- (101) surface of α-cristobalite SiO2 with 4.9 Q³ silanols/nm², band of the O-H stretch of weakly hydrogen-bonded OH bonded to Si (the 3rd highest in wavenumber of 3 such; one mode per cell) at the reacting site after the step Hf-O-H* + HfCl4 → Hf-O-HfCl3* + HCl (earlier: HfCl4 binds at O-H and loses Cl as HCl, then H2O replaces the grafted group's Cl with OH, releasing HCl (three times)), simulation cell of 1.6 nm²: r2SCAN+rVV10 (remark: the product may have lower forms) average length of the bonds undergoing the stretching vibration 0.970 angstrom, Cartesian harmonic force constant k coupling the two atoms along their bond 45.3 eV/Å², H···Cl hydrogen bond distance 2.39 angstrom